Q: What does HISS give for interstitial O near the HfSiO$_4$/Si(001) interface (7.8 Å into the Si from interface 2, the lower (001) face of Si against HfSiO4, bonded to 2 Si at charge 0, Fermi level at the VBM of Si, against O2 molecules) (remark: one site in one model; not converged with the cell's size; not checked against measurements)?
A: The defect formation energy in charge state 0 is -3.01 eV.